Calculations on the rubidium strontium tantalum oxide Rb₂SrTa₂O₇ (I4/mmm, tetragonal) with r2SCAN (remark: without LO-TO splitting) yield a highest optical phonon frequency at Γ of 799 cm⁻¹. With r2SCAN, we obtain for Na2TiO3 (C2/m) (remark: without LO-TO splitting) a highest optical phonon frequency at Γ of 632 cm⁻¹. Calculations on Pb₂SeBr₂ (Pnma, orthorhombic) with r2SCAN+rVV10 (remark: without LO-TO splitting) yield a highest optical phonon frequency at Γ of 165 cm⁻¹. Calculations on the calcium palladium titanium oxide Ca₂PdTiO₆ (P2₁/c, monoclinic) with r2SCAN (remark: without LO-TO splitting) yield a highest optical phonon frequency at Γ of 747 cm⁻¹.